Simulation summary

Cs [#225], (110) surface plane, outermost layer Cs, subsurface Cs; r2SCAN meta-GGA; mean in-plane tensile surface stress 0.0 N/m
WScN3 [#11], (001) surface plane, outermost layer N, subsurface W; r2SCAN meta-GGA; mean in-plane tensile surface stress 2.6 N/m
ZrRb2F6 [#164], (0001) surface plane, outermost layer Rb, subsurface 3 F; r2SCAN meta-GGA; mean in-plane tensile surface stress 0.0 N/m
BaY2S3 [P-3m1], (10-10) surface, ending in half a plane of BaS over YS; r2SCAN meta-GGA; mean in-plane tensile surface stress 0.8 N/m
CuZr4Si4 [#12], (112) surface plane, outermost layer Si, subsurface ZrSi; r2SCAN meta-GGA; mean in-plane tensile surface stress 2.0 N/m
Hg2ZnS3 [Cmc21], (100) surface, ending in HgS over ZnS; r2SCAN meta-GGA; mean in-plane tensile surface stress 0.2 N/m
Pd13B2 [#2], (131) surface plane, outermost layer Pd13B2, subsurface Pd13B2; r2SCAN meta-GGA; mean in-plane tensile surface stress 2.4 N/m
ZnB9N [#166], (10-11) surface plane, outermost layer 3 B, subsurface B; r2SCAN meta-GGA; mean in-plane tensile surface stress -0.2 N/m
Sr2SiTe2S2 [#11], (10-1) surface plane, outermost layer Sr, subsurface Te; r2SCAN+rVV10; mean in-plane tensile surface stress 0.2 N/m
Ga2BaH2 [#164], (10-11) surface plane, outermost layer H, subsurface Ga; r2SCAN meta-GGA; mean in-plane tensile surface stress 0.2 N/m
tetragonal GeP [I4mm], (100) surface, ending in GeP over GeP; r2SCAN meta-GGA; mean in-plane tensile surface stress -3.1 N/m
YbRh2Si2 [I4/mmm], (101) surface, ending in half a plane of Yb over Rh; r2SCAN meta-GGA; mean in-plane tensile surface stress 0.7 N/m